First-principles data

PbCd₂SeTe₂ in No. 156 (at 1 GPa) was studied in PBEsol, where its theoretical bandgap equals 0.43 eV.
InGa₂NAsP in No. 8 was studied in LDA (remark: doubtful: it includes the strain energy of another functional's geometry), where its total energy with respect to the Pm configuration with 67% unlike-atom pairs equals 6.076 meV atom⁻¹.
Within r2SCAN, LiCd₂GaTe₄ (lithium cadmium gallium telluride) in No. 121 is found to have a lowest q = 0 optical phonon frequency ν_opt (minus sign if imaginary) of 43.74 cm⁻¹.
Within HSE06, Sc₅CuSe₆S₂ in No. 160 is found to have a theoretical bandgap of 1.94 eV.
Sc2Ti2BiSb in I4mm was studied in LDA (remark: doubtful: it includes the strain energy of another functional's geometry), where its formation energy from the elements equals -0.60 eV/atom.
Hf₂TaTe₆ (hafnium tantalum telluride) in No. 12 was studied in r2SCAN+rVV10, where its formation energy from the elements equals -0.76 eV/atom.
Sr2Cu3O5 in Cmmm (+2% biaxial strain in the (010) plane, other dimensions held) was studied in r2SCAN, where its mean distance to the closest neighbouring atom equals 2.057 angstrom, its shortest center-to-vertex distance in the Sr coordination polyhedron equals 2.642 angstrom and its maximum first-shell bond length around strontium equals 2.669 angstrom.
Within PBEsol, the Nb-Mo compound Nb₇Mo in No. 123 (+1.5% biaxial strain in the (110) plane) (remark: doubtful) is found to have an E_strained − E_unstrained of 4.127 meV atom⁻¹.